Calculated properties

Task: estimate the r²SCAN result for ZrRuSi in Ima2.
Answer: crystal density 7.702 g/cm3, mean nearest-neighbor separation 2.577 angstrom, lattice parameter a 7.393 angstrom, b lattice parameter 11.53 angstrom, c-axis lattice parameter 6.689 angstrom and minimum distance from Ru to any other atom 2.466 angstrom

Task: estimate the MACE-MPA-0 (machine-learned potential) result for ordered MgSe0.125Te0.875 in Pmm2.
Answer: ΔHf -0.94 eV per atom

Task: estimate the r²SCAN result for NiRu4V5 in P4/mmm.
Answer: average volume per atom 13.1 Å^3/atom

Task: estimate the r²SCAN result for Co3Pd in P63/mmc (120° magnetic order).
Answer: magnetic moment 0.00 Bohr magnetons per atom